Simulation summary

Compound & Case & Theory & Remark & Trap charge state in equilibrium with E$_{F}$ at E$_{v}$ of 4H-SiC [e] & Most stable charge state when E$_{F}$ lies at the CBM of 4H-SiC [e] \\
\hline
Al_Si defect near the polar-face SiO$_{2}$/4H-SiC interface & Si-face (0001) 4H-SiC/SiO$_{2}$ interface 1, 0.6 Å into the 4H-SiC, 3C+1O coordination & HISS & one site in one model; shallow levels aren't counted & 0.00 & -1 \\